DFT results

- AuCu2Cl3 [P3m1]: LDA (remark: doubtful: the gap is so narrow that the bands may be inverted) electron effective mass 0.23 m₀
- GeHf2O8Zr [P2/m, no. 10], under biaxial strain of -0.5% in the (001) plane: r²SCAN electron effective mass 0.57 m₀
- LiInO2 [I41/amd], at 10 GPa: PBEsol+D3(BJ) electron effective mass 0.32 m₀
- rock-salt AgCl [Fm-3m], -1.5% uniaxial strain along [110]: rSCAN electron effective mass 0.28 m₀ [measured: unstrained AgCl (Fm-3m): electron mass = 0.43 m_e (polaron)]